Compound & Symmetry & Theory & Remark & Energy of mixing from AlN and GaN in the F-43m structure [meV/atom] \\
\hline
AlGa₇N₈ & F-43m & PBEsol+D3(BJ) & doubtful: it includes the strain energy of another functional's geometry & 2.358 \\